First-principles data

* wurtzite aluminium nitride in No. 186, Mo substituting for Al (MoAl), charge +2, spin 1/2, about Cs symmetry, nucleus: N with 1 Mo at 1.88 Å and 3 Al at 1.95 to 2.01 Å, 1.88 Å from the atom with the most spin: PBEsol on HSE06 geometries ¹⁴N isotropic hyperfine coupling constant -2.21 MHz, ¹⁴N anisotropic hyperfine constant b (A∥ = a + 2b) 1.51 MHz, e²Qq/h (¹⁴N) 0.56 MHz, spin density integrated over the atom's Voronoi cell 0.024 electrons
* zinc-blende boron nitride, vacancy–C defect pair (VB–CN), charge 0, spin 1, about C3v symmetry, nucleus: N with 4 B at 1.56 to 1.58 Å, 2.47 Å from the atom with the most spin, mean of 3 alike: PBEsol on HSE06 geometries ¹⁴N isotropic hyperfine coupling constant 2.35 MHz, ¹⁴N anisotropic hyperfine constant b (A∥ = a + 2b) 1.13 MHz, e²Qq/h (¹⁴N) 0.25 MHz, spin density integrated over the atom's Voronoi cell 0.035 electrons
* wurtzite gallium mononitride, Si–Mn defect pair (SiGa–MnGa), charge +1, spin 2, about Cs symmetry, nucleus: N with 1 Mn at 1.94 Å and 3 Ga at 1.95 to 1.98 Å, 1.94 Å from the atom with the most spin: r²SCAN on HSE06 geometries (remark: in a test radical the isotropic part was over 25% off the all-electron value) ¹⁴N isotropic hyperfine coupling constant -0.93 MHz, ¹⁴N anisotropic hyperfine constant b (A∥ = a + 2b) -1.19 MHz